First-principles data

MS2 run on AlHf2TaB8 (#191) (remark: doubtful: it includes the strain energy of another functional's geometry) finished: enthalpy of formation = -0.65 eV atom⁻¹
optPBE-vdW run on Zn3CdCaSe5 (#44) finished: enthalpy of formation = -0.88 eV atom⁻¹
DFT-r2SCAN run on Al4FeTi3 (#123) finished: enthalpy of formation = -0.37 eV atom⁻¹
DFT-HSE06 run on AgCo2Ru (#156) (remark: doubtful: it includes the strain energy of another functional's geometry) finished: enthalpy of formation = 0.20 eV atom⁻¹
N12 run on AlZnPtRu (#216) finished: enthalpy of formation = -0.62 eV atom⁻¹
r2SCAN+D3(BJ) run on Mo2TiS5Se (#156) finished: enthalpy of formation = -1.12 eV atom⁻¹
WC run on AlRbSbH (#156) finished: enthalpy of formation = -0.35 eV atom⁻¹
r2SCAN+D3(BJ)-ATM run on BiSb3SeTe5 (#160) finished: enthalpy of formation = -0.20 eV atom⁻¹
r2SCAN+SOC run on Sn2AgAuPd (#156) finished: enthalpy of formation = -0.10 eV atom⁻¹
TM run on IrB2 (iridium diboride) (#59) finished: enthalpy of formation = -0.09 eV atom⁻¹
mBEEF run on SrLi2O2 (#164) finished: enthalpy of formation = -2.37 eV atom⁻¹
DFT-PBEsol run on Ra4As3PH4 (R3m) finished: enthalpy of formation = -0.65 eV atom⁻¹
BLYP run on LaBa (#187) finished: enthalpy of formation = 0.14 eV atom⁻¹
PBEsol+D3(BJ) run on K4SiCN4 (#12) finished: enthalpy of formation = -0.54 eV atom⁻¹
DFT-HSE06 run on Au7Cu2 (#162) finished: enthalpy of formation = -0.03 eV atom⁻¹
r2SCAN+SOC run on CuTi5 (#123) finished: enthalpy of formation = -0.02 eV atom⁻¹